Simulation summary

According to r2SCAN meta-GGA, AgTaF6 (silver hexafluorotantalate) (space group No. 132) has an average ion-clamped dielectric constant of 2.47. At the r2SCAN meta-GGA level, 2H-molybdenum(IV) selenide (space group No. 194) shows an average ion-clamped dielectric constant of 12.90, an orientationally averaged static dielectric constant ε(0) of 13.2, a mean polar phonon frequency of 37 meV and a mean phonon energy of 25 meV. As measured, it has an electronic permittivity of 17.1 (2H, in the basal plane, infrared reflectivity) and a static permittivity of 20 (in the basal plane). According to r2SCAN meta-GGA, monoclinic copper germanium sulphide has an average ion-clamped dielectric constant of 11.50. According to r2SCAN meta-GGA, half-Heusler BiNiHo has an average ion-clamped dielectric constant of 19.85. At the r2SCAN meta-GGA level, half-Heusler AlLiGe shows an average ion-clamped dielectric constant of 13.49. At the r2SCAN+rVV10 and r2SCAN level, AlCd2AgSe4 (space group No. 121) shows an average ion-clamped dielectric constant of 6.30. At the r2SCAN meta-GGA level, tetragonal strontium titanium oxide shows an average ion-clamped dielectric constant of 5.60, a mean polar phonon frequency of 87 meV and a mean phonon energy of 40 meV. In experiments on SrTiO3 (Pm-3m), the electronic permittivity is 6.1 (refractive index squared). At the r2SCAN+rVV10 and r2SCAN level, BiSbTe3 (space group No. 10) shows an average ion-clamped dielectric constant of 29.36. At the r2SCAN meta-GGA level, SrHfO3 (strontium hafnium oxide) (space group No. 63) shows an average ion-clamped dielectric constant of 4.08. At the r2SCAN meta-GGA level, Sr2GaSbS5 (space group Cmc21) shows an average ion-clamped dielectric constant of 6.36. According to r2SCAN meta-GGA, CuCdGaS3 (space group Cm) has an average ion-clamped dielectric constant of 7.17. At the r2SCAN meta-GGA level, Nb2Se9 (space group No. 2) shows an average ion-clamped dielectric constant of 8.50, an orientationally averaged static dielectric constant ε(0) of 13.3, a mean polar phonon frequency of 11 meV and a mean phonon energy of 21 meV.